Calculated properties

Compound & Space group & Functional & O 2p orbital occupancy per atom & Occupied O 2p band center relative to the Fermi level [eV] \\
\hline
LaNiO$_3$ & Pnma & r2SCAN+U & 4.9 & -2.88 \\